DFT results

Formula & Symmetry & Case & Method & Remark & Result \\
\hline
Al$_5$Co$_3$Ru$_2$ & P4/mmm, #123 & - & HSEsol & - & density of states N(E) averaged over approximately E$_F$ ± 0.2 eV 0.249 states/eV per atom \\
Al$_4$V$_5$ & I4/mmm, #139 & - & HSE06 & - & density of states N(E) averaged over approximately E$_F$ ± 0.2 eV 0.379 states/eV per atom \\
Al$_5$Zn$_2$Sr & Immm, #71 & - & MS-B86bl & - & density of states N(E) averaged over approximately E$_F$ ± 0.2 eV 0.246 states/eV per atom \\
TaZr$_3$Se$_8$ & C2/m, #12 & nanosheet, layer number N = 1 & r²SCAN+D3(BJ) & - & density of states N(E) averaged over approximately E$_F$ ± 0.2 eV 0.306 states/eV per atom \\
Mo$_3$Ti$_2$ (11-20) & R-3m, #166 & 8.8 Å thick film & BEEF-vdW & - & density of states N(E) averaged over approximately E$_F$ ± 0.2 eV 1.008 states/eV per atom \\
GaPd$_2$Ba & P6$_3$/mmc, #194 & - & r²SCAN & - & density of states N(E) averaged over approximately E$_F$ ± 0.2 eV 0.453 states/eV per atom \\
SnPd$_5$ (100) & C2/m, #12 & 12.4 Å thick film & r²SCAN+SOC & - & density of states N(E) averaged over approximately E$_F$ ± 0.2 eV 0.734 states/eV per atom \\
ZnSr$_2$GeN & P2$_1$/m, #11 & - & PBEsol & - & density of states N(E) averaged over approximately E$_F$ ± 0.2 eV 0.519 states/eV per atom; polycrystalline shear modulus in the Voigt-Reuss-Hill approximation 27.16 GPa; Young's modulus (Voigt–Reuss–Hill average) 69.22 GPa; ν$_{VRH}$ 0.274; isotropic aggregate V$_P$ 4.262 km s⁻¹; transverse sound velocity v$_t$ of the polycrystalline aggregate 2.377 km s⁻¹ \\
FeCo$_2$ (101) & I4/mcm, #140 & 8.6 Å thick film & r²SCAN+rVV10 & - & density of states N(E) averaged over approximately E$_F$ ± 0.2 eV 0.766 states/eV per atom; spin polarisation near the Fermi level -65.62 %; largest atomic spin magnetic moment 3.048 μB \\
GaNi$_2$Hf (110) & Fm-3m, #225 & 8.5 Å thick film & AM05 & - & density of states N(E) averaged over approximately E$_F$ ± 0.2 eV 0.606 states/eV per atom \\
Cu$_2$RhFe (100) & I-4m2, #119 & 7.3 Å thick film & HSE06 & - & density of states N(E) averaged over approximately E$_F$ ± 0.2 eV 0.259 states/eV per atom; spin polarisation near the Fermi level -32.01 %; largest atomic spin magnetic moment 3.582 μB \\
AlZnZr$_2$ & - & (100)-oriented film, ~11 Å thick ({110} of the parent tetragonal lattice), outermost Al replaced by Ga & PBEsol & - & density of states N(E) averaged over approximately E$_F$ ± 0.2 eV 0.988 states/eV per atom \\
VTi$_2$Si$_3$ (010) & Amm2, #38 & 3.7 Å thick film & PBEsol & - & density of states N(E) averaged over approximately E$_F$ ± 0.2 eV 1.132 states/eV per atom \\
AlMo$_2$WN$_4$ (11-20) & P3m1, #156 & 7.4 Å thick film & r²SCAN & doubtful: a missing or small moment may come from starting with too little spin, or none & density of states N(E) averaged over approximately E$_F$ ± 0.2 eV 0.294 states/eV per atom \\
MnMgSi (100) & P4/nmm, #129 & 3.8 Å thick film & HSE06 & - & density of states N(E) averaged over approximately E$_F$ ± 0.2 eV 0.279 states/eV per atom; spin polarisation near the Fermi level 40.13 % \\
Pt2GeSi2 & P21/m & (100) surface, 11.9 Å film & r²SCAN & - & density of states N(E) averaged over approximately E$_F$ ± 0.2 eV 0.399 states/eV per atom \\
MgLa2Al & P4/mmm & (110) surface, 10.7 Å film & TASK & doubtful: the cells may differ in a second way, such as a distortion that only some of them made, so their differences needn't come from the stated change & density of states N(E) averaged over approximately E$_F$ ± 0.2 eV 0.937 states/eV per atom \\
rock-salt ScAs & Fm-3m & - & r²SCAN & - & density of states N(E) averaged over approximately E$_F$ ± 0.2 eV 0.108 states/eV per atom \\
Ir$_8$Nb (110) & I4/mmm, #139 & 5.8 Å thick film & PBEsol & - & density of states N(E) averaged over approximately E$_F$ ± 0.2 eV 1.214 states/eV per atom \\
In$_4$Pd (101) & P4/nbm, #125 & 4.3 Å thick film & r²SCAN & - & density of states N(E) averaged over approximately E$_F$ ± 0.2 eV 0.387 states/eV per atom \\
BaPd8P2 & C2/m & (001) surface, 22.5 Å film & HSE06 & - & density of states N(E) averaged over approximately E$_F$ ± 0.2 eV 0.268 states/eV per atom \\
TaVCSe$_2$ & P3m1, #156 & nanosheet, 2-layer & r²SCAN+D3(BJ) & - & density of states N(E) averaged over approximately E$_F$ ± 0.2 eV 0.218 states/eV per atom \\
AuNiPd$_2$ (11-20) & R-3m, #166 & 4.1 Å thick film & HSE06 & doubtful: the cells may be in different spin or electronic states, so their differences needn't come from the stated change & density of states N(E) averaged over approximately E$_F$ ± 0.2 eV 0.267 states/eV per atom; spin polarisation near the Fermi level -17.51 %; largest atomic spin magnetic moment 1.478 μB \\
CaAuAs & P-6m2 & (11-20) surface, 10.8 Å film & rev-vdW-DF2 & - & density of states N(E) averaged over approximately E$_F$ ± 0.2 eV 0.310 states/eV per atom \\
NiSi (nickel monosilicide) & C2/m, #12 & - & optB86b-vdW & - & density of states N(E) averaged over approximately E$_F$ ± 0.2 eV 0.307 states/eV per atom; mean magnitude of the group velocity on the Fermi surface 6.612 10⁵ m/s \\
Al$_3$PdTa$_2$ (10-10) & P6$_3$/mmc, #194 & 13.4 Å thick film & HSE06 & - & density of states N(E) averaged over approximately E$_F$ ± 0.2 eV 0.412 states/eV per atom \\
GaAuMg$_6$ (100) & I4/mmm, #139 & 12.3 Å thick film & HSE06 & - & density of states N(E) averaged over approximately E$_F$ ± 0.2 eV 0.304 states/eV per atom \\
Ta6Ru5Rh & - & (100) film, about 12 Å thick ({110} on the underlying tetragonal axes), with Co for the outermost Ru & PBEsol & - & density of states N(E) averaged over approximately E$_F$ ± 0.2 eV 0.931 states/eV per atom \\
GaZnAg (11-20) & P3m1, #156 & 4.4 Å thick film & r²SCAN & - & density of states N(E) averaged over approximately E$_F$ ± 0.2 eV 0.305 states/eV per atom \\
In$_5$ZnPd$_6$ (010) & C2/m, #12 & 6.8 Å thick film & r²SCAN+SOC & doubtful: the k-mesh, or the interpolation on it, may be too coarse & density of states N(E) averaged over approximately E$_F$ ± 0.2 eV 0.371 states/eV per atom \\
ZnLa$_8$ (110) & I4/mmm, #139 & 7.5 Å thick film & PBEsol & - & density of states N(E) averaged over approximately E$_F$ ± 0.2 eV 1.575 states/eV per atom \\
SnInZr (001) & Cmcm, #63 & 6.2 Å thick film & HSE06 & - & density of states N(E) averaged over approximately E$_F$ ± 0.2 eV 0.558 states/eV per atom \\